r²SCAN gives the (001) face of CrHf2N3 (space group Immm) (t_film = 9.2 Å) a WF of 3.77 eV.
GGA-PBEsol gives the (010) surface of Ti5Nb (space group Amm2) (9.8 Å film) a WF of 3.46 eV.